Calculated properties

YGeF7 (space group P2_1, no. 4) | r2SCAN+SOC | r2SCAN gap with SOC: 7.12 eV
Heusler Co2MnSi (space group Fm-3m, no. 225) | DFT-r2SCAN | Im ε_inter at ħω = 0.5 eV: 29 | Im ε_inter at ħω = 0.75 eV: 12 | Im ε_inter at ħω = 1 eV: 8.9 | Im ε_inter at ħω = 1.25 eV: 8.4 | Im ε_inter at ħω = 1.5 eV: 7.0 | Im ε_inter at ħω = 2 eV: 9.3
LaRh2GaSi (space group I4mm, no. 107) | DFT-r2SCAN | occupation n_5d per La atom: 2.1 | La 5d-band center vs. E_F (occupied states): -2.79 eV | occupation n_4f per La atom: 0.2 | La 4f-band center vs. E_F (occupied states): -2.11 eV | occupation n_4d per Rh atom: 8.3 | Rh 4d-band center vs. E_F (occupied states): -2.97 eV
Hf2Co4Ga3 (space group C2/m) | DFT-r2SCAN | Co spin moment magnitude (with SOC): 1.20 μ_B
NaCe2TaO6 (space group P2_1/c, no. 14) | r2SCAN+U | Ce spin moment magnitude (with SOC): 0.93 μ_B | net spin moment with SOC: 1.98 μB per formula unit
SrIn2As2O7 (space group R32) | DFT-r2SCAN | occupation n_4p per As atom: 1.7 | occupied As 4p band center relative to the valence band maximum: -3.62 eV | occupation n_2p per O atom: 5.0 | occupied O 2p band center relative to the valence band maximum: -2.67 eV
Sr2Pd4AuBi3 (space group P-4m2, no. 115) | r2SCAN+rVV10 | average QTAIM charge of Sr: 1.45 e | average QTAIM charge of Pd: -0.58 e | average QTAIM charge of Au: -0.55 e | average QTAIM charge of Bi: -0.01 e
Ba2AlO3F (space group P4/nmm) | DFT-r2SCAN | m_e* (∥ ab): 0.48 m0 | electron effective mass along [001]: 1.2 m0
Sc5O7 (space group C2/m, no. 12) | DFT-r2SCAN | bare conduction-electron plasma energy E_p: 2.48 eV | lowest bare plasma energy over all polarisations: 1.33 eV | lowest-energy plasmon: 1.56 eV | above-plasmon transparency window width: 0.00 eV | percentage of solar radiation absorbed by an opaque slab: 75 % | visible light transmittance of a 10 nm film: 93 %
Y2RuRh (space group P4/mmm, no. 123) | DFT-r2SCAN | occupation n_4d per Y atom: 2.0 | Y 4d-band center vs. E_F (occupied states): -2.06 eV | occupation n_4d per Ru atom: 7.5 | Ru 4d-band center vs. E_F (occupied states): -1.47 eV | occupation n_4d per Rh atom: 8.4 | Rh 4d-band center vs. E_F (occupied states): -2.26 eV
MnCu4In (space group P6_3mc, no. 186) | DFT-r2SCAN | Mn 3d PDOS at E_F (states/eV/Mn atom): 0.20 | Cu 3d PDOS at E_F (states/eV/Cu atom): 0.079 | In 5s PDOS at E_F (states/eV/In atom): 0.052 | In 5p PDOS at E_F (states/eV/In atom): 0.48
CH3OSCl (space group P2_1/c, no. 14) | r2SCAN+rVV10 | average Bader volume per C atom: 11.0 Å3 | average Bader volume per H atom: 5.7 Å3 | average Bader volume per O atom: 17.6 Å3 | average Bader volume per S atom: 14.9 Å3 | average Bader volume per Cl atom: 30.8 Å3
Co2ZnIn5 (space group P4_2/m, no. 84) | DFT-r2SCAN | Co 3d PDOS at E_F (states/eV/Co atom): 0.15 | Zn 3d PDOS at E_F (states/eV/Zn atom): 0.002 | In 5s PDOS at E_F (states/eV/In atom): 0.015 | In 5p PDOS at E_F (states/eV/In atom): 0.070
BaSr2Au4 (space group Immm, no. 71) | DFT-r2SCAN | occupation n_5p per Ba atom: 6.0 | Ba 5p-band center vs. E_F (occupied states): -14.16 eV | occupation n_5d per Au atom: 9.9 | Au 5d-band center vs. E_F (occupied states): -4.53 eV
KNaAgCl3 (space group P2_1/m, no. 11) | r2SCAN+rVV10 | main component V_zz of the EFG tensor at K: 1.16 ×10²¹ V/m² | K quadrupolar asymmetry parameter η_Q: 0.13 | K quadrupolar coupling magnitude: 1.69 MHz | position of the highest-frequency peak in the potassium NQR spectrum: 0.845 MHz | main component V_zz of the EFG tensor at Na: 0.42 ×10²¹ V/m² | Na quadrupolar asymmetry parameter η_Q: 0.78
ScMgAu4Zn2 (space group R-3m, no. 166) | DFT-r2SCAN | elastic constant C11: 164 GPa | elastic constant C12: 94.7 GPa | elastic constant C13: 88.6 GPa | elastic constant C33: 162 GPa | elastic constant C44: 20.5 GPa | elastic constant C14: -16.7 GPa
NbICl3 (space group Immm, no. 71) | DFT-HSE06 | calculated smallest direct gap: 2.02 eV | calculated band gap in the presence of spin-orbit coupling: 1.98 eV | calculated minimum direct band gap with spin-orbit coupling: 2.01 eV
SrFePoO6 (space group C2) | DFT-HSE06 | largest unsigned sphere-projected magnetic moment among iron sites: 3.33 μ_B | largest unsigned sphere-projected magnetic moment among oxygen sites: 0.12 μ_B
CaMg2Ga4 (space group C2/c, no. 15) | DFT-r2SCAN | width of the hyperbolic region: 0.00 eV | absorptive part ε_2 of the interband dielectric function averaged from 800 to 2500 nm: 39
Na2FeSn(PO4)3 (space group C2, no. 5) | r2SCAN+U | average QTAIM charge of Na: 0.90 e | average QTAIM charge of Fe: 2.08 e | average QTAIM charge of Sn: 2.77 e | average QTAIM charge of P: 3.90 e | average QTAIM charge of O: -1.53 e
Nb2CoIr9 (space group P4/mmm, no. 123) | DFT-r2SCAN | electronic DOS at the Fermi energy: 0.59 per eV per atom
BaAg2PuCl8 (space group P-1) | r2SCAN+rVV10 | electron effective mass m_e* at 17° to [110]: 50 m0
LiClO2 (space group P4_2/ncm, no. 138) | r2SCAN+rVV10 (remark: elastically unstable) | elastic constant C11: 36.3 GPa | elastic constant C12: 24.3 GPa | elastic constant C13: 20.2 GPa | elastic constant C33: 24.2 GPa | elastic constant C44: -1.3 GPa | elastic constant C66: 29.3 GPa
ZnIn2Ga9 (space group P4/mmm) | DFT-r2SCAN | ρλ along the worst axis: 16.8 ×10⁻¹⁶ Ω m²
Ag2RhF5 (space group Cmcm, no. 63) | DFT-r2SCAN | average Bader volume per Ag atom: 21.2 Å3 | average Bader volume per Rh atom: 12.1 Å3 | average Bader volume per F atom: 13.7 Å3
NaCaBr2Cl (space group Cmcm) | DFT-HSE06 | calculated E_gap: 5.55 eV
Y2Pd (space group Pnma) | DFT-r2SCAN | formation energy: -0.62 eV atom⁻¹
NiPt (space group R-3m, no. 166) | DFT-r2SCAN | average QTAIM charge of Ni: 0.38 e | average QTAIM charge of Pt: -0.38 e
PdAu2Ga3 (space group Pmc2_1, no. 26) | DFT-r2SCAN | Im ε_inter at ħω = 3 eV: 13 | Im ε_inter at ħω = 5 eV: 5.5
Rh (space group Cmcm, no. 63) | DFT-r2SCAN | occupation n_4d per Rh atom: 8.1 | Rh 4d-band center vs. E_F (occupied states): -3.20 eV
ScZrAl2 (space group Pmma) | DFT-r2SCAN | ratio of absorption cross-section to particle volume for a small sphere suspended in water at wavelengths of 400 to 700 nm: 15 μm²/μm³ | ratio of absorption cross-section to particle volume for a small sphere suspended in water at wavelengths of 700 to 1350 nm: 5.3 μm²/μm³
Ba7Bi4O (space group C2/m, no. 12) | r2SCAN+rVV10 | average QTAIM charge of Ba: 1.27 e | average QTAIM charge of Bi: -1.86 e | average QTAIM charge of O: -1.44 e